a-InGaZnO4 (cooling rate 270 K/ps), O atom (bonded to 1 In, 2 Ga and 1 Zn; 2.83 Å from the defect) at an O vacancy holding one H (charge -1; as H on metal; the missing O was bonded to 2 In and 1 Ga; nearest metals Zn at 1.5 Å, In at 1.9 Å, Zn at 2.1 Å, Zn at 2.6 Å and Ga at 3.0 Å) by HSE06 on r²SCAN geometries (remark: such values missed their lab check; a learned potential made the glass; metals trap two of the electrons, and in HSE06 such forms are almost never as stable as charge +1; includes a lasting rearrangement of the glass) → quadrupole coupling C_Q of ¹⁷O -3.23 MHz
amorphous In-Ga-Zn oxide (In:Ga:Zn = 1:1:4), O atom (bonded to 4 Zn; 3.55 Å from the defect) at an O vacancy holding one H (charge -1; as H on metal; the missing O was bonded to 1 Ga and 2 Zn; nearest metals Zn at 1.6 Å, Zn at 1.7 Å, Zn at 2.1 Å, Zn at 2.2 Å and Zn at 3.3 Å) by HSE06 on r²SCAN geometries (remark: such values missed their lab check; a learned potential made the glass; it may ionize in a larger cell; metals trap two of the electrons, and in HSE06 such forms are almost never as stable as charge +1; includes a lasting rearrangement of the glass) → quadrupole coupling C_Q of ¹⁷O 2.72 MHz
amorphous In-Ga-Zn-O (In:Ga:Zn = 2:2:1), O atom (of a hydroxyl; neighbours Zn at 1.93 Å (which has 4 O), In at 2.13 Å (6 O), In at 2.29 Å (5 O); H at 1.044 Å; 1.04 Å from the defect) at interstitial H (charge -1; as a hydroxyl; nearest metals Zn at 2.3 Å, Ga at 2.4 Å, Ga at 2.4 Å, In at 2.8 Å and In at 2.9 Å) by HSE06 on r²SCAN geometries (remark: such values missed their lab check; a learned potential made the glass; it may ionize in a larger cell; metals trap two of the electrons, and in HSE06 such forms are almost never as stable as charge +1) → quadrupole coupling C_Q of ¹⁷O -1.85 MHz, field-gradient asymmetry η 0.80
amorphous In-Ga-Zn-O (In:Ga:Zn = 1:3:2), O atom (bonded to 2 Ga and 1 Zn at 1.88 to 1.93 Å), quenched, defect-free, sample ID 1 by HSE06 on r²SCAN geometries (remark: such values missed their lab check; a learned potential made the glass) → quadrupole coupling C_Q of ¹⁷O 6.14 MHz